First-principles data

r2SCAN meta-GGA run on DyMn4Al8 [I4/mmm] (remark: metallic, and in good metals electrons carry most of the heat) finished: B/G = 1.16, longitudinal wave velocity = 6.48 km s⁻¹, transverse speed of sound = 4.11 km s⁻¹, average acoustic velocity = 4.52 km s⁻¹, characteristic Debye temperature Θ = 540 K, κ_L,min = 1.3 W m-1 K-1
r2SCAN+rVV10 run on YPTeS3 [P-1] finished: bandgap pressure coefficient α_P = -328 meV/GPa, calculated V(dE_g/dV) = 4.07 eV, calculated volume deformation potential of the minimum direct band gap = 3.94 eV, bulk modulus of elasticity = 12.4 GPa